Calculated properties

KBa₂GaSe₄ in I4̄2m by r2SCAN+rVV10 => net magnetic moment μ 0.0 μB/atom